{"formula": "α-cristobalite SiO₂(101) with a single-silanol surface concentration of 4.9 × 10¹⁴ cm⁻²", "case": "reaction O-AlEt(OH)* + H2O → O-Al(OH)2* + C2H6 (co-reactant's ligand exchange; following O-H* + AlEt3 → O-AlEt2* + C2H6 and then O-AlEt2* + H2O → O-AlEt(OH)* + C2H6; the grafted Al is bonded to one O and one OH of the surface), simulation box cross-sectional area: 1.63 nm2", "xc": "transition-state theory on HSE06-D3(BJ)//r2SCAN+rVV10 with a ωB97M-V cluster correction", "remark": "r2SCAN+rVV10 missed its lab check on barriers", "lg(k/s⁻¹) for passage over the barrier from the adsorbed state at 400 °C": 2.2}